DFT results

According to DFT-r2SCAN, the lutetium bismuth oxide LuBiO$_{2}$ in #166 (temp. 600 K) (remark: metallic, and in good metals electrons carry most of the heat; the lattice part leaves out scattering by electrons, so may be too high) has a lattice thermal conductivity (κ$_{l}$) along [100] of 3.4 W/m-K, a LTC along the b-axis of 3.4 W/m-K and a lattice thermal conductivity along the c axis of 3.2 W/m-K.